rVV10 gives ordered SbAsTe$_{0.5}$Se$_{2.5}$ in Cm a formation energy of -0.1 eV per atom.
N12 predicts that the potassium yttrium ruthenium hydride KYRuH$_{6}$ in F-43m has a lowest optical phonon frequency at Γ (imaginary shown as negative) of 117.2 1/cm, an average high-frequency dielectric constant of 5.300, a direction-averaged n(0) of 2.302 and a linear birefringence (e-ray index minus o-ray index) of 0.000.